DFT results

formula & functional & remark & decadic logarithm of k∞ in s⁻¹ at a temperature of 200 °C & decadic logarithm of k∞ in s⁻¹ at a temperature of 300 °C & decadic logarithm of k∞ in s⁻¹ at a temperature of 400 °C \\
\hline
gas-phase reaction Ga(iPr)3 → GaH(iPr)2 + propene & transition-state theory on ωB97M(2)//PBE0-D3(BJ) & not checked against measurements & -2.5 & 0.2 & 2.2 \\
gas-phase reaction SnH3(NMe2) → SnH4 + MeN=CH2 & transition-state theory on r2SCAN-D4//PBE0-D3(BJ) & not checked against measurements & -14.1 & -9.3 & -5.9 \\
gas-phase reaction InH2(tBu) → InH3 + Me2C=CH2 & transition-state theory on r2SCAN-D4//PBE0-D3(BJ) & not checked against measurements & -2.4 & 0.3 & 2.1 \\
gas-phase reaction SiH3(SiMe3) → SiH2 + SiHMe3 & transition-state theory on r2SCAN-D4//ωB97M-V & not checked against measurements; the saddle lies below the separated products & -9.3 & -4.6 & -1.4 \\
gas-phase reaction MoO2HI → MoO2 + HI & transition-state theory on ωB97M-V//PBE0-D3(BJ) & not checked against measurements; the saddle lies below the separated products; spin-contaminated; the products need a change of spin & -15.2 & -9.6 & -5.6 \\
gas-phase reaction Te(OiPr)2 → TeH(OiPr) + Me2CO & transition-state theory on CCSD(T)//PBE0-D3(BJ) & not checked against measurements & -6.9 & -3.3 & -0.7 \\
gas-phase reaction Cu(OEt) → Cu(OH) + C2H4 & transition-state theory on CCSD(T)//PBE0-D3(BJ) & not checked against measurements & -11.5 & -7.2 & -4.1 \\
gas-phase reaction GeH3(SMe) → GeH2 + MeSH & transition-state theory on r2SCAN-D4//PBE0-D3(BJ) & not checked against measurements; the saddle lies below the separated products & -6.3 & -2.8 & -0.4 \\
gas-phase reaction TeHF → Te + HF & transition-state theory on PBE0-D3(BJ) & not checked against measurements; the products need a change of spin & -6.7 & -3.2 & -0.7 \\
gas-phase reaction GeH3(NiPr2) → GeH3(NHiPr) + propene & transition-state theory on ωB97M(2)//PBE0-D3(BJ) & not checked against measurements & -16.7 & -11.4 & -7.7 \\
the gas-phase reaction ZrEtCl3 → ZrHCl3 + C2H4 & transition-state theory on ωB97M(2)//PBE0-D3(BJ) & not checked against measurements; the saddle lies below the separated products & -1.3 & 1.2 & 2.9 \\
gas-phase reaction Ta(NEt2)5 → Ta(NHEt)(NEt2)4 + C2H4 & transition-state theory on r2SCAN-D4//PBE0-D3(BJ) & not checked against measurements & -17.9 & -12.4 & -8.6 \\
gas-phase reaction Ti(iBu)Cl3 → TiHCl3 + Me2C=CH2 & transition-state theory on PBE0-D3(BJ) & not checked against measurements; the saddle lies below the separated products & 0.1 & 2.4 & 4.0 \\
gas-phase reaction ZrCl3(NEtMe) → ZrCl3(NHMe) + C2H4 & transition-state theory on ωB97M(2)//PBE0-D3(BJ) & not checked against measurements & -21.0 & -14.9 & -10.6 \\
gas-phase reaction BH2(NEtMe) → BH + HNEtMe & transition-state theory on CCSD(T)//PBE0-D3(BJ) & not checked against measurements; the saddle lies below the separated products & -36.2 & -26.8 & -20.6 \\